When RhW3Nb4 (Pmmm) is calculated with r2SCAN, the volume-normalised absorption cross-section of a small spherical particle in water over 400–700 nm is 12 μm²/μm³ and the volume-normalised absorption cross-section of a small spherical particle in water over 700–1350 nm is 2.7 μm²/μm³.

When Sc2Zn5Sn (Cmcm) is calculated with r2SCAN, the unscreened intraband plasma energy is 3.27 eV, the lowest bare plasma energy over all polarisations is 1.94 eV, the ħω of the lowest plasmon is 13.40 eV, the plasmonic figure of merit −ε′/ε″ at 633 nm is 0.11, the total solar absorptance of an opaque surface is 42 % and the light transmittance τ_v of a 10 nm layer is 27 %.

When Rh2MgGe2 (P2_1/m) is calculated with r2SCAN, the CIE 1976 lightness is 71, the a* coordinate in CIELAB color space is -1, the b* is 2 and the colour coordinate C* (CIELAB) is 2.

We ran r2SCAN on Al3Ru4Si (P4/mmm) and found that its modulus of elasticity in shear is 125 GPa, its Young's modulus is 319 GPa, its Poisson coefficient is 0.27, its mass per unit volume is 8.20 g cm⁻³, its K is 236 GPa and its universal anisotropy factor A_U is 0.01.

When ScAgCaCl6 (P-31c) is calculated with r2SCAN+rVV10 shifted to the HSE06 gap, the ordinary-ray index of refraction at a wavelength of 589 nm is 1.87 and the real part of the refractive index for E ∥ c at 589 nm is 1.86.

As measured, FeCO3 (R-3c) has a formation enthalpy of -740.6 kJ/mol (298 K). We ran r2SCAN+U on FeCO3 (C2/c) and found that its enthalpy of formation is -1.6 eV atom⁻¹.

When AuRb5Cl4 (I4/mmm) is calculated with r2SCAN+rVV10, the electron effective mass m* is 0.48 m_0.

We ran r2SCAN + spin-orbit coupling on K5NbO4Cl2 (Amm2) and found that its r²SCAN bandgap including SOC is 4.58 eV.